Computed values

* BaSrHgAs2 in Cmc21, on the lattice of BaSrHgP2: r2SCAN0+SOC calculated E_g^dir 1.510 eV